L12 TiCo3, +0.75% isotropic strain within the (001) plane | MACE-MPA-0 (machine-learned potential) | energy relative to the unstrained cell 0.541 meV/atom | mean in-plane stress, positive in tension 0.941 GPa
CdAlSbSe in R3m | CAM-B3LYP | calculated smallest direct gap 3.669 eV | shear modulus (Hill average) 28.44 GPa | Young's modulus (Hill average) 72.75 GPa | elastic constant C11 96.79 GPa | elastic constant C12 34.19 GPa | elastic constant C13 30.44 GPa
CoSr2I6 in C2/m | SCAN+rVV10 (remark: doubtful: it includes the strain energy of another functional's geometry) | formation energy -1.54 eV per atom
ordered Cd0.5Zn0.5S0.25Se0.75 in R3m | r2SCAN+D3(BJ)+SOC | mean electron effective mass 0.12 electron masses
Z-phase TaCrN in P4/nmm, (100) plane strained biaxially by +1%, remaining dimensions unchanged | HISS | density of states within about 0.2 eV of the Fermi level 0.269 states/eV per atom | energy relative to the unstrained cell 5.277 meV/atom | mean in-plane stress, positive in tension 7.606 GPa
In2S2Te in Immm | PET-OMat-S (machine-learned potential) (remark: without LO-TO splitting) | highest zone-center phonon frequency 267 cm⁻¹
RbKO in F-43m | DFT-PBEsol | bulk modulus 29 GPa
HfZrCdAg in P4mm | DFT-r2SCAN | density of states within about 0.2 eV of the Fermi level 0.371 states/eV per atom | mean Fermi velocity 5.261 10⁵ m/s | Drude plasma energy (mean over directions) 3.980 eV | Drude plasma energy (in the basal plane) 4.002 eV | Drude plasma energy (along c) 3.936 eV | resistivity times mean free path, ρλ (mean over directions) 19.17 10⁻¹⁶ Ω m²
Ti2ZnN MAX phase, +2% isotropic strain within the (0001) plane | AM05 | volume 13.2 Å³ per atom
ScSnSbTe4 in R3m | HSEsol | calculated band gap 0.62 eV
SrLaNaSSe2 in Cmcm | DFT-PBEsol | transverse speed of sound in a polycrystal 1.924 km/s | elastic Debye temperature 215.2 K
TiTa2C2 in Immm | SCAN+rVV10 | formation energy -0.71 eV per atom